According to r2SCAN, Ru$_{5}$Cu$_{2}$Al$_{7}$ [P4/mmm, #123] (+2.4% equibiaxial strain in (001), other strain components zero) (remark: doubtful: the average over energy may be far from the value at the Fermi level itself, and can even change the other way) has a DOS near E$_{F}$ (about ±0.4 eV) of 0.454 states/eV per atom. According to LDA, ordered Ni$_{2}$Ge$_{0.5}$Si$_{0.5}$ [Pmc2$_{1}$, #26] has a DOS near E$_{F}$ (about ±0.4 eV) of 0.431 states/eV per atom. At the PBEsol level, PbSi$_{5}$C$_{3}$Ge$_{3}$ [Pm, #6] shows a DOS near E$_{F}$ (about ±0.4 eV) of 0.177 states/eV per atom. At the vdW-DF-cx level, CoAgSb$_{4}$ [P2$_{1}$/c, #14] shows a DOS near E$_{F}$ (about ±0.4 eV) of 0.543 states/eV per atom. At the PBEsol level, NbWO$_{4}$ [Pmn2$_{1}$, #31] (shear strain of +3% between the [100] and [001] directions) shows a DOS near E$_{F}$ (about ±0.4 eV) of 0.417 states/eV per atom, a strain energy per atom of 3.701 meV per atom and a τ$_{shear}$ of 3.490 GPa. At the PBE+D3(BJ) level, Nb$_{3}$VSe$_{8}$ [P3m1, #156] shows a DOS near E$_{F}$ (about ±0.4 eV) of 0.650 states/eV per atom, a spin polarization near the Fermi level of -8.54 % and a highest spin magnetic moment among all atomic sites of 0.899 Bohr magnetons. According to PBE, In2Al4N5As [P3m1] has a DOS near E$_{F}$ (about ±0.4 eV) of 0.115 states/eV per atom. At the rVV10 level, Ti$_{2}$Si$_{4}$C$_{5}$ [R$\bar{3}$m, #166] (fixed Zr$_{2}$Si$_{4}$C$_{5}$ cell) shows a DOS near E$_{F}$ (about ±0.4 eV) of 0.284 states/eV per atom. At the r2SCAN level, Ni$_{4}$S$_{5}$F$_{3}$ [Imm2, #44] (remark: doubtful) shows a DOS near E$_{F}$ (about ±0.4 eV) of 0.229 states/eV per atom, a spin polarization near the Fermi level of -69.56 % and a highest spin magnetic moment among all atomic sites of 1.447 Bohr magnetons. At the LDA level, B$_{6}$Al$_{2}$P$_{7}$As [P3m1, #156] shows a DOS near E$_{F}$ (about ±0.4 eV) of 0.167 states/eV per atom. According to LDA, CrFe2Al [Fm-3m] (remark: doubtful) has a DOS near E$_{F}$ (about ±0.4 eV) of 1.010 states/eV per atom. According to revPBE, HfMoGe$_{2}$ [Immm, #71] has a DOS near E$_{F}$ (about ±0.4 eV) of 0.532 states/eV per atom. At the PBEsol level, Pt$_{7}$NiGe$_{3}$Si$_{5}$ [Pm, #6] (under biaxial strain of +2.4% in the (001) plane) shows a DOS near E$_{F}$ (about ±0.4 eV) of 0.270 states/eV per atom, a strain energy per atom of 13.18 meV per atom and an average in-plane stress (σ$_{xx}$ + σ$_{yy}$)/2 (tensile > 0) of 5.718 GPa. At the LDA level, RuCoSi4 [R-3m] (at 16 GPa) shows a DOS near E$_{F}$ (about ±0.4 eV) of 0.357 states/eV per atom. According to r2SCAN, ScRu2 [P63/mmc] (+0.75% biaxial strain in the (10-10) plane) has a DOS near E$_{F}$ (about ±0.4 eV) of 0.957 states/eV per atom, a strain energy per atom of 1.079 meV per atom and an average in-plane stress (σ$_{xx}$ + σ$_{yy}$)/2 (tensile > 0) of 1.674 GPa. According to SCAN, IrAl5 [R-3c] has a DOS near E$_{F}$ (about ±0.4 eV) of 0.392 states/eV per atom. At the TPSS level, GdFeO3-type SRO shows a DOS near E$_{F}$ (about ±0.4 eV) of 0.848 states/eV per atom. At the vdW-DF-cx level, MnFe$_{7}$B$_{4}$ [Cmm2, #35] shows a DOS near E$_{F}$ (about ±0.4 eV) of 0.926 states/eV per atom, a spin polarization near the Fermi level of 3.00 % and a highest spin magnetic moment among all atomic sites of 1.691 Bohr magnetons. At the PBE+D3(BJ) level, W$_{3}$HfS$_{8}$ [P$\bar{6}$m2, #187] shows a DOS near E$_{F}$ (about ±0.4 eV) of 0.104 states/eV per atom. At the LDA (VWN) level, TaW$_{3}$C$_{2}$ [P6$_{3}$/mmc, #194] shows a DOS near E$_{F}$ (about ±0.4 eV) of 0.671 states/eV per atom. According to rev-vdW-DF2, Ta$_{3}$CN$_{2}$ [Amm2, #38] (+1.5% [010] uniaxial strain) has a DOS near E$_{F}$ (about ±0.4 eV) of 0.232 states/eV per atom. At the revPBE level, Ru$_{5}$Ni [P$\bar{3}$m1, #164] shows a DOS near E$_{F}$ (about ±0.4 eV) of 1.028 states/eV per atom. At the r2SCAN level, Mo4GaSe8 [F-43m] (remark: doubtful) shows a DOS near E$_{F}$ (about ±0.4 eV) of 0.353 states/eV per atom and a spin polarization near the Fermi level of -43.65 %. According to WC, Hf$_{3}$Mo$_{3}$CN$_{5}$ [P3m1, #156] has a DOS near E$_{F}$ (about ±0.4 eV) of 0.498 states/eV per atom. At the PBEsol level, WMo$_{2}$N$_{3}$ [P$\bar{3}$m1, #164] shows a DOS near E$_{F}$ (about ±0.4 eV) of 0.459 states/eV per atom. According to optB86b-vdW, ScMn$_{6}$Sn$_{4}$Ge$_{2}$ [P6/mmm, #191] has a DOS near E$_{F}$ (about ±0.4 eV) of 0.595 states/eV per atom, a spin polarization near the Fermi level of -8.75 % and a highest spin magnetic moment among all atomic sites of 2.153 Bohr magnetons. According to PBEsol, Ge5SnSiC5 [Pm] has a DOS near E$_{F}$ (about ±0.4 eV) of 0.138 states/eV per atom. According to PBEsol, Ta$_{5}$VC$_{3}$N$_{3}$ [Imm2, #44] has a DOS near E$_{F}$ (about ±0.4 eV) of 0.339 states/eV per atom. According to PBE+D3(BJ), TiW$_{2}$NbS$_{8}$ [P3m1, #156] (under biaxial strain of -1% in the (0001) plane) has a DOS near E$_{F}$ (about ±0.4 eV) of 0.294 states/eV per atom, a strain energy per atom of 3.233 meV per atom and an average in-plane stress (σ$_{xx}$ + σ$_{yy}$)/2 (tensile > 0) of -2.713 GPa. According to r2SCAN, Hf2Nb2Mo2C5 [Cm] (-0.8% biaxial strain in the (001) plane) has a DOS near E$_{F}$ (about ±0.4 eV) of 0.333 states/eV per atom, a strain energy per atom of 2.484 meV per atom and an average in-plane stress (σ$_{xx}$ + σ$_{yy}$)/2 (tensile > 0) of -3.983 GPa. According to PBE, NiPtAg$_{2}$Cu$_{4}$ [P4/mmm, #123] has a DOS near E$_{F}$ (about ±0.4 eV) of 0.408 states/eV per atom. At the WC level, HfNbTi$_{2}$O$_{8}$ [Cmm2, #35] (shear strain of +1.5% between the [100] and [001] directions) (remark: doubtful) shows a DOS near E$_{F}$ (about ±0.4 eV) of 0.354 states/eV per atom and a spin polarization near the Fermi level of 27.76 %.